Computed values

| Formula | System | Method | Remark | Result |
|---|---|---|---|---|
| zinc-blende-type GaN alloyed with Mg and Sn at cation fractions of 4.17% and 4.17%, respectively | stress-free, one quasi-random Ga44Mg2Sn2N48 cell | LDA | not checked against measurements | cell length a 4.483 angstrom |
| (Zn, Ge) co-doped layered hexagonal GaN with 4.17% Zn and 4.17% Ge on the cation sites, layers held flat | stress-free, one quasi-random Ga44Zn2Ge2N48 cell | LDA | not checked against measurements | cell length a 3.278 angstrom; cell length c 4.678 angstrom |
| polar orthorhombic (Pca21) ZrO2 with Ba on 6.25% of the cation sites and Ta on 12.5% of the cation sites | stress-free, one quasi-random Zr26Ta4Ba2O64 cell | GGA-PBEsol | not checked against measurements | cell length a 5.289 angstrom; cell length b 5.089 angstrom; cell length c 5.092 angstrom |
| zinc blende GaN with Li on 16.7% of the cation sites and Ta on 16.7% of the cation sites | stress-free, one quasi-random Ga32Li8Ta8N48 cell | GGA-PBEsol | not checked against measurements | cell length a 4.563 angstrom |